Computed values

formula & symmetry & system & theory & remark & result \\
\hline
beta-trisilicon tetranitride & No. 176 & $\mathrm{C_{Si}}$ center, charge -2, C1 symmetry, local vibrational mode: the 2nd highest of 2 found about its light atoms, in a phonon gap & r²SCAN & its lab check passed, but had no case like this; the defect has a further local mode, which wasn't calculated; may lie within the host's longitudinal optical band & harmonic isotopic shift Δν relative to ¹²C on ¹³C labeling of the defect's C atom -7.4 cm⁻¹ \\
4H-carborundum & No. 186 & $\mathrm{C_{Si}}$-$\mathrm{C_{Si}}$ associate, 4H polytype, charge +2, C1 symmetry, local vibrational mode: the 3rd highest of 4 found about its light atoms & r²SCAN & the structure may be metastable in r2SCAN; the structure changed as it relaxed; further local modes may be missing; may lie within the host's longitudinal optical band & ¹²C→¹³C isotope shift of the harmonic frequency with both defect C atoms substituted -19.5 cm⁻¹ \\
alpha-quartz SiO2 & P3221 & interstitial H, charge +1, C1 symmetry, local vibrational mode: the 2nd highest of 2, a bend or wag of H across its bond to O & r²SCAN & may depend on the cell's size and k-points & change in harmonic vibrational frequency on ¹⁸O labelling of one ¹⁶O lying 1.00 Å from the H of the defect -6.2 cm⁻¹ \\
diamond cubic elemental silicon & - & $\mathrm{B_{Si}}$-$\mathrm{H_{i}}$ associate, charge 0, C3v symmetry, local vibrational mode: the 2nd highest of 3, 2-fold degenerate & r²SCAN & - & isotopic shift Δν in the harmonic approximation (¹⁰B relative to ¹¹B at the B atom of the defect) 25.2 cm⁻¹ \\
baddeleyite-type hafnium dioxide & - & $\mathrm{N_{O}}$-$\mathrm{H_{i}}$ associate, charge 0, at a 3-fold site of O, C1 symmetry, local vibrational mode: the 2nd highest of 2, a bend or wag of H across its bond to N & r²SCAN & - & harmonic ¹⁴N → ¹⁵N isotope shift for the defect N atom -4.4 cm⁻¹ \\
wurtzite gallium(III) nitride & No. 186 & $\mathrm{Cd_{Ga}}$-$\mathrm{H_{i}}$ associate, charge 0, Cs symmetry, local vibrational mode: the highest of 4, mainly a stretch of N-H & r²SCAN & - & Δω$_{harm}$ (H→D at the defect) -895.2 cm⁻¹; ν(H)/ν(D) (harmonic, H → D at the defect) 1.371; harmonic ¹⁴N → ¹⁵N isotope shift for an N atom 1.02 Å from the defect H atom -6.9 cm⁻¹ \\
diamond-cubic germanium & - & $\mathrm{H_{i}}$-$\mathrm{H_{i}}$ associate, at the measured lattice, charge 0, Cs symmetry, local vibrational mode: the highest of 4, mainly a stretch of H-H & r²SCAN & the cell may be too small & change in harmonic vibrational wavenumber upon substituting deuterium for both hydrogen atoms in the defect -1184.9 cm⁻¹; harmonic H/D frequency ratio with both H atoms of the defect replaced by D 1.414 \\
monoclinic zirconium oxide & - & $\mathrm{Si_{Zr}}$-$\mathrm{Ti_{Zr}}$ associate, charge 0, C1 symmetry, local vibrational mode: the highest of 3, mainly a stretch of O-Si & r²SCAN & its lab check passed, but had no case like this; the structure may be metastable in r2SCAN & ²⁸Si→³⁰Si isotope shift of the harmonic frequency for the defect's Si atom -10.7 cm⁻¹; change in harmonic vibrational frequency on ¹⁸O labelling of one ¹⁶O lying 1.64 Å from the Si of the defect -15.2 cm⁻¹ \\
2H-MoS2 & P63/mmc & O on S's site next to interstitial H, 2H polytype, at the measured lattice, charge +1, C3v symmetry, local vibrational mode: the highest of 3, mainly a stretch of O-H & r²SCAN & - & Δω$_{harm}$ (H→D at the defect) -980.8 cm⁻¹; ν(H)/ν(D) (harmonic, H → D at the defect) 1.373; harmonic ¹⁶O → ¹⁸O isotope shift for the defect O atom -11.9 cm⁻¹ \\
wurtzite aluminium nitride & No. 186 & $\mathrm{Sc_{Al}}$-$\mathrm{H_{i}}$ associate, charge -1, Cs symmetry, local vibrational mode: the 3rd highest of 3 & r²SCAN & - & Δω$_{harm}$ (H→D at the defect) -341.7 cm⁻¹; ν(H)/ν(D) (harmonic, H → D at the defect) 1.357 \\
wurtzite ZnO & P63mc & interstitial H, charge +1, C3v symmetry, local vibrational mode: the highest of 3, mainly a stretch of O-H & r²SCAN & - & Δω$_{harm}$ (H→D at the defect) -1008.6 cm⁻¹; ν(H)/ν(D) (harmonic, H → D at the defect) 1.375; change in harmonic vibrational frequency on ¹⁸O labelling of one ¹⁶O lying 0.97 Å from the H of the defect -11.6 cm⁻¹ \\
indium gallium zinc oxide (InGaZnO$_4$) & No. 10 & $\mathrm{O_{i}}$ center, Ga and Zn ordered in rows, charge +1, C1 but nearly Cs symmetry, local vibrational mode: the only one, mainly a stretch of O-O & r²SCAN & its lab check passed, but had no case like this; a nearby empty level may soften the modes too much & harmonic ¹⁶O → ¹⁸O isotope shift for the defect O atom -29.6 cm⁻¹; harmonic ¹⁶O → ¹⁸O isotope shift for an O atom 1.34 Å from the defect O atom -29.2 cm⁻¹ \\
sapphire (aluminium oxide) & - & $\mathrm{Hf_{Al}}$-$\mathrm{O_{i}}$ associate, charge +1, C1 symmetry, local vibrational mode: the highest of 2, mainly a stretch of O-O & r²SCAN & its lab check passed, but had no case like this & harmonic ¹⁶O → ¹⁸O isotope shift for the defect O atom -32.7 cm⁻¹; harmonic ¹⁶O → ¹⁸O isotope shift for an O atom 1.42 Å from the defect O atom -23.6 cm⁻¹ \\